formula  method  Au-L bond length in the reactant (L = leaving ligand, bound through P) [Å]  total Mayer-Wiberg bond order to the leaving ligand  relaxed bond force constant k_relaxed for the bond that dissociates [N/m]  Bader fragment charge of the leaving ligand before dissociation [e]  ΔE_elec for dissociation into unrelaxed fragments [kJ mol⁻¹]
gas-phase reaction AuMe3(PF3) → AuMe3 + PF3  PBE0-D3(BJ)  2.263  0.45  168  0.21  142